Q: What does PBEsol give for O6 Pb2 Sn1 Ti1 (#99) (+1% biaxial strain in the (001) plane)?
A: The (001) out-of-plane strain is -1.183 %.

Q: What does PBEsol give for Al4 Co1 Ni1 Pt2 (#107) (+2% biaxial strain in the (001) plane)?
A: The (001) out-of-plane strain is -3.292 %.

Q: What does PBEsol give for Hf1 K1 La1 O6 Sn1 (#99) (+1.2% biaxial strain in the (001) plane)?
A: The (001) out-of-plane strain is -0.668 %.

Q: What does PBEsol give for Co3 Fe2 Pt3 (#99) (+2.4% biaxial strain in the (001) plane)?
A: The (001) out-of-plane strain is -3.050 %.

Q: What does PBEsol give for Ga1 In1 Te2 (#140) (+2.4% biaxial strain in the (001) plane)?
A: The (001) out-of-plane strain is -1.230 %.

Task: estimate the r2SCAN result for Co6 Nb1 Ti1 (#123) (-0.75% biaxial strain in the (001) plane).
Answer: (001) out-of-plane strain 0.754 %

Task: estimate the PBEsol result for SnSiGe2 (I-42d) (-2% biaxial strain in the (001) plane).
Answer: (001) out-of-plane strain 1.690 %

Task: estimate the PBE result for Ge5 Si4 Sn1 (#119) (-1.5% biaxial strain in the (001) plane).
Answer: (001) out-of-plane strain 1.077 %

Task: estimate the PBEsol result for FeCo3 (P4/mmm) (-1% biaxial strain in the (001) plane).
Answer: (001) out-of-plane strain 1.186 %

Q: What does PBE give for BaSrHf2O6 (P4/mmm) (+1% biaxial strain in the (001) plane)?
A: The (001) out-of-plane strain is -0.444 %.

Task: estimate the PBE result for Ce1 Cu2 Ge2 (#139) (+0.75% biaxial strain in the (001) plane).
Answer: (001) out-of-plane strain -0.754 %

Q: What does PBEsol give for La1 Mn2 Si2 (#139) (+3% biaxial strain in the (001) plane)?
A: The (001) out-of-plane strain is -3.093 %.

Task: estimate the PBEsol result for δ′-Ti$_{2}$N (-1% biaxial strain in the (001) plane).
Answer: (001) out-of-plane strain 0.577 %

Task: estimate the r2SCAN result for Zn2SiO4 (I-42d) (+1.5% biaxial strain in the (001) plane).
Answer: (001) out-of-plane strain -1.976 %

Task: estimate the PBEsol result for rutile SnO2 (P42/mnm) (-1% biaxial strain in the (001) plane).
Answer: (001) out-of-plane strain 0.741 %

Task: estimate the PBE result for Ba2 O6 Sn1 Ti1 (#99) (+2% biaxial strain in the (001) plane).
Answer: (001) out-of-plane strain -1.678 %